DFT results

AlIn$_2$N$_4$Y (space group Pmm2, #25) by mBJ -> conduction-band effective mass 0.17 m_e
GeO$_6$PbTi$_2$ (space group P4/mmm, #123) by PBE+U -> conduction-band effective mass 0.28 m_e